Within RPBE//rev-vdW-DF2, Si2H6 adsorbed on Si-terminated CoSi2(111) precovered with 1.3 iPr-amd per nm² (1.49 nm² cell, iPr-amd: N,N'-diisopropylacetamidinate) (remark: the same calculation in rev-vdW-DF2 missed its lab check on clean surfaces; the clean surface's cell may differ in width) is found to have an E_ads − E_ads(clean surface), positive if weaker of -0.02 eV.
Within optB88-vdW//rev-vdW-DF2, SiH2CH3 adsorbed on Si-terminated tetragonal MoSi2(112) precovered with 1.8 C6H6 per nm² (1.65 nm² cell) (remark: the same calculation in rev-vdW-DF2 missed its lab check on clean surfaces; the clean surface's cell may differ in width) is found to have an E_ads − E_ads(clean surface), positive if weaker of 0.13 eV.